First-principles data

With r2SCAN+rVV10, we obtain for a MoBa<sub>3</sub>N<sub>3</sub>(10-11) slab [P6<sub>3</sub>/m, hexagonal] (terminated by Ba over Ba and N) a direction-averaged surface stress (tensile positive) of -0.1 N/m.

With r2SCAN+rVV10, we obtain for Cr at infinite dilution in 1T-vanadium(IV) selenide [P-3m1, trigonal] (remark: it replaces V; with a chemical potential of -2.55 eV for the replaced atom) an enthalpy of dissolution of the solute from its elemental form of -2.02 eV.

With DFT-HSE06, we obtain for a Sn antisite on the Se site (Sn<sub>Se</sub>) in alpha-tin(II) selenide a zero-phonon line for hole capture in charge state -1 of 0.60 eV, a Franck-Condon shift d<sub>FC</sub> for capture of a hole by a center of charge -1 of 0.16 eV, a mean phonon energy E<sub>ph</sub> for capture of a hole by the -1 charge state of 12 meV, a lower-bound Huang-Rhys factor for capture of a hole by the defect with charge -1 of 13.6, a crossing-point barrier for nonradiative multiphonon hole capture by the center in charge state -1 of 0.31 eV and a luminescence band maximum for radiative capture of a hole by the defect with charge -1 of 0.44 eV.

Calculations on As on the Ge site (As<sub>Ge</sub>) in Sr<sub>3</sub>GeO<sub>5</sub> [P4/ncc, tetragonal] with r2SCAN with HSE06 band edges yield an ε(-/+) − E<sub>v</sub> of 3.16 eV and an E<sub>c</sub> − ε(-/+) of 1.46 eV.

Calculations on a random alloy of Mo0.238V0.762Si2 [P6222] with DFT-r2SCAN yield a ΔH<sub>mix</sub> of 0.4 meV atom⁻¹, an enthalpic interaction parameter of 0.007 eV per shared site, a net spin magnetic moment per atom of 0.00 μ_B/atom, a ρ<sub>calc</sub> of 5.13 g/cm3 and an excess volume relative to Vegard's law of 0.2 %.

Calculations on F on S's site in Sr2Zn2O2SeS [P3m1] (in the growth that favours it most) with r2SCAN with HSE06 band edges (remark: further charges may be stable) yield a midgap formation energy of 1.42 eV.

Calculations on a hexaboron monoxide(01-12) slab [R-3m, rhombohedral] (terminated by B over 2 B, from the bulk band edges) with DFT-HSE06 yield an ionisation energy of 6.20 eV.

Calculations on a substitutionally disordered alloy of B<sub>x</sub>Pd<sub>1−x</sub>N (x = 0.933) [P6<sub>3</sub>/mmc, hexagonal] with r2SCAN+rVV10 (remark: The cell didn't keep the structure that is given, since its atoms moved up to 1.4 Å from their sites and it was strained by 8%, so its values are those of a distorted form) yield a cell volume per atom of 9.4 Å3/atom.

With r2SCAN+rVV10 with HSE06 band edges, we obtain for Li on the Zn site (Li<sub>Zn</sub>) in InZnAgTe<sub>3</sub> [Cm, monoclinic] an acceptor ionization energy (-/0) of 0.03 eV and an E<sub>c</sub> − ε(-/0) of 0.99 eV.

Calculations on a Sn<sub>2</sub>BaS<sub>5</sub>(011) slab [Pccn, orthorhombic] (terminated by S over S and S, from the bulk band edges) with DFT-HSE06 yield a conduction band minimum below the vacuum level of 4.12 eV.

With DFT-r2SCAN, we obtain for a trilithium arsenide(0001) slab [P6<sub>3</sub>/mmc, hexagonal] (terminated by Li over LiAs) a surface formation energy of 0.48 J/m^2.

With DFT-r2SCAN, we obtain for an IrSmSb(101) slab [Pnma, orthorhombic] (terminated by Sm over SmIr) a surface formation energy of 1.11 J/m^2.

Calculations on Li on the Sr site (Li<sub>Sr</sub>) in Sr<sub>3</sub>SbBO<sub>3</sub> [P6<sub>3</sub>/mmc, hexagonal] (site 4f at 1/3 2/3 0.61) with DFT-HSE06 (remark: further charges may be stable) yield an acceptor ionization energy (-/0) of 0.62 eV and an E<sub>c</sub> − ε(-/0) of 2.31 eV.

With DFT-r2SCAN, we obtain for a Sn<sub>2</sub>Ba<sub>3</sub>(105) slab [P4<sub>3</sub>2<sub>1</sub>2, tetragonal] (terminated by BaSn over Ba<sub>2</sub>Sn, from the bulk band edges) an ionisation energy of 2.99 eV.

With r2SCAN+rVV10 with HSE06 band edges, we obtain for interstitial H (H<sub>i</sub>) in pyrophyllite dehydroxylate (Al<sub>2</sub>Si<sub>4</sub>O<sub>11</sub>) an ε(-/+) − E<sub>v</sub> of 3.81 eV and an E<sub>c</sub> − ε(-/+) of 2.30 eV.

With r2SCAN with HSE06 band edges, we obtain for N on the O site (N<sub>O</sub>) in Bi<sub>2</sub>CaO<sub>4</sub> [C2/m, monoclinic] (site 4i at 0.18 0 0.32) an acceptor ionization energy (-/0) of 1.30 eV and an E<sub>c</sub> − ε(-/0) of 1.62 eV.

With r2SCAN with HSE06 band edges, we obtain for CuMgVO4 [Cmcm] (remark: only lower bounds) a Fermi-level limit for hole doping measured upward from the top of the valence band of 0.16 eV and an E<sub>C</sub> − E<sub>F</sub> at the n-type dopability limit of 1.45 eV.

With DFT-r2SCAN, we obtain for a half-Heusler RhScTe(110) slab (terminated by RhScTe over RhScTe) a surface formation energy of 1.08 J/m^2.

With r2SCAN+rVV10, we obtain for a Sc<sub>3</sub>AsTe<sub>3</sub>(11-20) slab [P6<sub>3</sub>/m, hexagonal] (terminated by a half layer of As over Sc) a WF of 4.89 eV.

With r2SCAN+U on a learned potential's paths, we obtain for Y vacancy hopping in CrYTeO<sub>6</sub> [P-31c, trigonal] (ion charge: 3, path: the easiest that leads in all three directions) a migration barrier E<sub>m</sub> for 3D percolation of 4.08 eV.

Calculations on a neutral vacancy on the O sublattice (V<sub>O</sub>) in strontium tin oxide [Imma, orthorhombic] (site 8g at 0.25 0.04 0.25, O-rich) with DFT-r2SCAN (remark: Another defect let the crystal relax to a form that is 3 meV per atom lower, so the crystal is unstable at 0 K, and these numbers are for the undistorted form) yield an E<sub>form</sub> of 4.65 eV.

Calculations on N on the O site (N<sub>O</sub>) in Sr<sub>3</sub>BaO<sub>4</sub> [Cmmm, orthorhombic] (site 4i at 0 0.26 0) with r2SCAN with HSE06 band edges yield a zero-phonon line for hole capture in charge state -1 of 2.37 eV, a Franck-Condon shift d<sub>FC</sub> for capture of a hole by a center of charge -1 of 0.84 eV, a mean phonon energy E<sub>ph</sub> for capture of a hole by the -1 charge state of 37 meV, a lower-bound Huang-Rhys factor for capture of a hole by the defect with charge -1 of 22.3, a crossing-point barrier for nonradiative multiphonon hole capture by the center in charge state -1 of 0.70 eV and a luminescence band maximum for radiative capture of a hole by the defect with charge -1 of 1.54 eV.

With DFT-HSE06, we obtain for a random alloy of Ge0.889Sn0.111 [Fd-3m] a band gap from the valence band maximum to the conduction band edge at L of 0.62 eV.

Calculations on H vacancy in C6H4N4O3Zn [P21/c] (site 4e at 0.47 0.63 0.23, in equilibrium with the phases into which the crystal would decompose) with r2SCAN+rVV10 with HSE06 band edges (remark: further charges may be stable) yield a defect formation energy ΔH<sub>D</sub>,q (q = +1, E<sub>F</sub> = E<sub>V</sub>) of -0.48 eV, a defect formation energy ΔH<sub>D</sub>,q (q = 0, E<sub>F</sub> = E<sub>V</sub>) of 1.87 eV and a defect formation energy ΔH<sub>D</sub>,q (q = -1, E<sub>F</sub> = E<sub>V</sub>) of 4.57 eV.